First-principles data

Compound, System, Method, Remark, Electronic reaction energy [eV], Reaction free energy with each gas at 1 bar (200 °C) [eV], Reaction free energy with each gas at 1 bar (300 °C) [eV], Reaction free energy with each gas at 1 bar (400 °C) [eV]
the reaction Ir(MeCp)(chd)(g) + 6 HCOOH(g) → Ir(s) + C6H6(g) + 12 CO(g) + 21/2 H2(g), "chd: 1,3-cyclohexadiene", r2SCAN+rVV10//rev-vdW-DF2, "this method missed its lab check, putting depositions too far uphill", 15.40, 1.75, -0.53, -2.82
WCl6 (g) + 3 Al(CH3)3 (g) = W (s) + 3 Al(CH3)Cl2 (g) + 3 C2H6 (g), -, rev-vdW-DF2, "this method missed its lab check, putting depositions too far uphill", -7.21, -7.93, -8.12, -8.29
the reaction Ti(C6H6)2(g) + 14 H2(g) + 2 SiH4(g) → TiSi2(s) + 12 CH4(g), -, optB88-vdW//rev-vdW-DF2, "this method missed its lab check, putting depositions too far uphill", -14.21, -9.18, -8.69, -8.14